DFT results

Q: What does DFT-r2SCAN give for an O atom (bonded to 4 In at 2.16 to 2.19 Å) in amorphous multicomponent oxide with In, Ga and Zn cations in a mole ratio of 10:1:1 (defect-free, quenched sample 1) (remark: such values missed their lab check; a learned potential made the glass)?
A: The quadrupole coupling C_Q of ¹⁷O is -1.45 MHz and the field-gradient asymmetry η is 0.81.

Task: estimate the HSE06 on r²SCAN geometries result for an O atom (bonded to 2 In and 2 Zn at 1.96 to 2.46 Å) in a-In-Zn-O (cation ratio In:Zn = 1:2) (defect-free, quenched sample 2) (remark: such values missed their lab check; a learned potential made the glass).
Answer: quadrupole coupling C_Q of ¹⁷O 3.58 MHz

Q: What does LAK on r²SCAN geometries give for an O atom (bonded to 2 In and 2 Zn; 2.76 Å from the defect) at an O vacancy holding two H (charge +2; as one H on metal and a hydroxyl; the missing O was bonded to 3 In and 1 Ga; nearest metals In at 2.1 Å, In at 2.2 Å, Ga at 2.3 Å, In at 2.4 Å and Ga at 3.4 Å) in glassy InGaZnO₄ (remark: such values missed their lab check; a learned potential made the glass)?
A: The quadrupole coupling C_Q of ¹⁷O is 1.79 MHz.

Q: What does r²SCAN with semicore states give for an O atom (bonded to 1 In, 1 Ga and 2 Zn at 1.84 to 2.41 Å) in amorphous multicomponent oxide with In, Ga and Zn cations in a mole ratio of 1:1:4 (defect-free, quenched sample 3) (remark: such values missed their lab check; a learned potential made the glass)?
A: The quadrupole coupling C_Q of ¹⁷O is 1.53 MHz.

Task: estimate the HSE06 on r²SCAN geometries result for an O atom (bonded to 2 In and 1 Ga at 1.82 to 2.10 Å) in a-In-Ga-O (cation ratio In:Ga = 3:1) (defect-free, quenched sample 2) (remark: such values missed their lab check; a learned potential made the glass).
Answer: quadrupole coupling C_Q of ¹⁷O 4.92 MHz

Q: What does DFT-r2SCAN give for an O atom (bonded to 3 In and 1 Ga; 3.55 Å from the defect) at interstitial H (charge +1; as a hydroxyl; nearest metals Ga at 2.4 Å, In at 2.7 Å, In at 2.8 Å, Ga at 3.1 Å and Ga at 3.3 Å) in a-In-Ga-O (cation ratio In:Ga = 1:1) (remark: such values missed their lab check; a learned potential made the glass)?
A: The quadrupole coupling C_Q of ¹⁷O is -2.44 MHz and the field-gradient asymmetry η is 0.45.

Q: What does LAK on r²SCAN geometries give for an O atom (bonded to 1 In, 1 Ga and 2 Zn; 2.81 Å from the defect) at an O vacancy holding one H (charge -1; as H on metal; the missing O was bonded to 2 In, 1 Ga and 1 Zn; nearest metals In at 1.8 Å, In at 1.9 Å, In at 2.7 Å, In at 3.3 Å and Ga at 3.6 Å) in amorphous multicomponent oxide with In, Ga and Zn cations in a mole ratio of 5:1:3 (remark: such values missed their lab check; a learned potential made the glass; it may ionize in a larger cell; metals trap two of the electrons, and in HSE06 such forms are almost never as stable as charge +1; the sign means little, as η is near 1)?
A: The quadrupole coupling C_Q of ¹⁷O is -2.12 MHz.

Task: estimate the LAK on r²SCAN geometries result for an O atom (bonded to 1 In and 3 Zn at 1.99 to 2.11 Å) in amorphous multicomponent oxide with In, Ga and Zn cations in a mole ratio of 3:1:2 (defect-free, quenched sample 4) (remark: such values missed their lab check; a learned potential made the glass).
Answer: quadrupole coupling C_Q of ¹⁷O -2.55 MHz

Task: estimate the LAK on r²SCAN geometries result for an O atom (bonded to 4 Ga; 3.38 Å from the defect) at interstitial H (charge -1; as a hydroxyl; nearest metals Ga at 2.4 Å, Ga at 2.4 Å, Ga at 2.5 Å, Ga at 2.8 Å and Ga at 3.2 Å) in glassy Ga₂O₃ (remark: such values missed their lab check; a learned potential made the glass; metals trap two of the electrons, and in HSE06 such forms are almost never as stable as charge +1; includes a lasting rearrangement of the glass).
Answer: quadrupole coupling C_Q of ¹⁷O -2.84 MHz

Q: What does HSE06 on r²SCAN geometries give for an O atom (bonded to 1 In, 1 Ga and 1 Zn; to 2 In and 1 Ga without the defect; 2.48 Å from the defect) at interstitial H (charge -1; as H on metal; nearest metals In at 1.8 Å, In at 2.0 Å, Ga at 2.8 Å, Zn at 3.3 Å and Zn at 3.4 Å) in amorphous multicomponent oxide with In, Ga and Zn cations in a mole ratio of 4:2:3 (remark: such values missed their lab check; a learned potential made the glass; usually not the lowest form at this charge; includes a lasting rearrangement of the glass)?
A: The quadrupole coupling C_Q of ¹⁷O is 4.78 MHz.

Q: What does HSE06 on r²SCAN geometries give for an O atom (bonded to 1 In and 2 Ga; 2.49 Å from the defect) at interstitial H (charge -1; as a hydroxyl; nearest metals Zn at 2.3 Å, Ga at 2.4 Å, Zn at 2.9 Å, In at 2.9 Å and Ga at 3.0 Å) in amorphous multicomponent oxide with In, Ga and Zn cations in a mole ratio of 1:2:1 (remark: such values missed their lab check; a learned potential made the glass; metals trap two of the electrons, and in HSE06 such forms are almost never as stable as charge +1; includes a lasting rearrangement of the glass)?
A: The quadrupole coupling C_Q of ¹⁷O is 3.24 MHz.

Q: What does DFT-r2SCAN give for an O atom (bonded to 4 Zn; 3.02 Å from the defect) at an O vacancy holding one H (charge -1; as H on metal; the missing O was bonded to 1 In and 3 Zn; nearest metals In at 1.4 Å, Zn at 1.8 Å, Zn at 2.1 Å, Zn at 2.7 Å and Zn at 3.3 Å) in a-In-Zn-O (cation ratio In:Zn = 1:3) (remark: such values missed their lab check; a learned potential made the glass; it may ionize in a larger cell; metals trap two of the electrons, and in HSE06 such forms are almost never as stable as charge +1)?
A: The quadrupole coupling C_Q of ¹⁷O is -2.37 MHz and the field-gradient asymmetry η is 0.25.

Q: What does LAK on r²SCAN geometries give for an O atom (bonded to 1 In and 2 Ga; 3.35 Å from the defect) at an O vacancy (charge +2; the missing O was bonded to 1 In, 1 Ga and 2 Zn; nearest metals Zn at 2.4 Å, Zn at 2.4 Å, Ga at 2.6 Å, Zn at 3.3 Å and Ga at 3.4 Å) in amorphous multicomponent oxide with In, Ga and Zn cations in a mole ratio of 1:1:2 (remark: such values missed their lab check; a learned potential made the glass; includes a lasting rearrangement of the glass)?
A: The quadrupole coupling C_Q of ¹⁷O is 4.45 MHz.

Task: estimate the LAK on r²SCAN geometries result for an O atom (bonded to 3 In and 1 Zn; 3.46 Å from the defect) at an O vacancy holding two H (charge +2; as one H on metal and a hydroxyl; the missing O was bonded to 1 In, 1 Ga and 1 Zn; nearest metals Zn at 1.7 Å, Ga at 2.0 Å, In at 2.8 Å, Zn at 3.3 Å and Zn at 3.3 Å) in amorphous multicomponent oxide with In, Ga and Zn cations in a mole ratio of 5:1:6 (remark: such values missed their lab check; a learned potential made the glass; the sign means little, as η is near 1).
Answer: quadrupole coupling C_Q of ¹⁷O 1.82 MHz

Task: estimate the LAK on r²SCAN geometries result for an O atom (bonded to 2 In and 2 Zn at 1.89 to 2.28 Å) in amorphous In-Zn oxide (In:Zn = 5:1) (defect-free, quenched sample 1) (remark: such values missed their lab check; a learned potential made the glass).
Answer: quadrupole coupling C_Q of ¹⁷O -2.23 MHz

Task: estimate the LAK on r²SCAN geometries result for an O atom (bonded to 1 In, 2 Ga and 1 Zn at 1.87 to 2.39 Å) in amorphous multicomponent oxide with In, Ga and Zn cations in a mole ratio of 1:3:2 (defect-free, quenched sample 7) (remark: such values missed their lab check; a learned potential made the glass).
Answer: quadrupole coupling C_Q of ¹⁷O 2.84 MHz

Task: estimate the HSE06 on r²SCAN geometries result for an O atom (neighbours Zn at 2.03 Å (which has 3 O), Zn at 2.04 Å (4 O), In at 2.19 Å (5 O), In at 2.23 Å (6 O); 2.52 Å from the defect) at interstitial H (charge -1; as H on metal; nearest metals Zn at 1.7 Å, In at 2.0 Å, Ga at 2.7 Å, In at 3.2 Å and In at 3.3 Å) in amorphous multicomponent oxide with In, Ga and Zn cations in a mole ratio of 2:1:1 (remark: such values missed their lab check; a learned potential made the glass; usually not the lowest form at this charge).
Answer: quadrupole coupling C_Q of ¹⁷O 1.79 MHz and field-gradient asymmetry η 0.49

Task: estimate the r²SCAN with semicore states result for an O atom (bonded to 3 Ga at 1.87 to 1.93 Å) (the lower in coupling of 2 such) in a-Ga-Zn-O (cation ratio Ga:Zn = 2:1) (defect-free, quenched sample 1) (remark: such values missed their lab check; a learned potential made the glass).
Answer: quadrupole coupling C_Q of ¹⁷O 5.57 MHz

Q: What does LAK on r²SCAN geometries give for an O atom (bonded to 2 In and 2 Zn; to 2 In and 3 Zn without the defect; 2.44 Å from the defect) at an O vacancy (charge +2; the missing O was bonded to 3 In; nearest metals In at 2.1 Å, In at 2.3 Å, In at 2.9 Å, Zn at 2.9 Å and Zn at 3.1 Å) in a-In-Zn-O (cation ratio In:Zn = 1:5) (remark: such values missed their lab check; a learned potential made the glass; includes a lasting rearrangement of the glass)?
A: The quadrupole coupling C_Q of ¹⁷O is -1.04 MHz.

Task: estimate the r²SCAN with semicore states result for an O atom (bonded to 3 In and 1 Zn at 2.01 to 2.27 Å) in amorphous multicomponent oxide with In, Ga and Zn cations in a mole ratio of 2:3:1 (defect-free, quenched sample 1) (remark: such values missed their lab check; a learned potential made the glass).
Answer: quadrupole coupling C_Q of ¹⁷O -1.77 MHz

Q: What does r²SCAN with semicore states give for an O atom (bonded to 2 In and 1 Ga at 1.83 to 2.20 Å) in amorphous multicomponent oxide with In, Ga and Zn cations in a mole ratio of 2:2:1 (defect-free, quenched sample 6) (remark: such values missed their lab check; a learned potential made the glass)?
A: The quadrupole coupling C_Q of ¹⁷O is 3.83 MHz.

Q: What does HSE06 on r²SCAN geometries give for an O atom (bonded to 2 In and 2 Zn; 3.20 Å from the defect) at an O vacancy holding two H (charge 0; as two H on metals; the missing O was bonded to 2 In and 2 Zn; nearest metals In at 2.2 Å, In at 2.2 Å, Zn at 2.6 Å, Zn at 3.1 Å and In at 3.7 Å) in amorphous multicomponent oxide with In, Ga and Zn cations in a mole ratio of 2:1:2 (remark: such values missed their lab check; a learned potential made the glass)?
A: The quadrupole coupling C_Q of ¹⁷O is 2.26 MHz.

Q: What does HSE06 on r²SCAN geometries give for an O atom (bonded to 2 In and 2 Zn at 2.02 to 2.22 Å) in amorphous multicomponent oxide with In, Ga and Zn cations in a mole ratio of 2:1:3 (defect-free, quenched sample 1) (remark: such values missed their lab check; a learned potential made the glass)?
A: The quadrupole coupling C_Q of ¹⁷O is 3.21 MHz.